r²SCAN + Landauer transport predicts that the bcc W Σ17(530)/[001] symmetric tilt GB with O solute atoms (interstitial, 1.14 solute atoms per nm²) (remark: this method missed its lab check on pure metals' clean boundaries; the solute changed the boundary's structure; may not be converged) has an added area-specific resistance vs. the undoped boundary of -0.080 fΩ m², a specific resistance (resistance × area) of 1.46 fΩ m², a ⟨R⟩, average electron reflection probability of 55.1 % and a conductance per area from the Landauer formula of 0.3769 ×10¹⁵ S/m².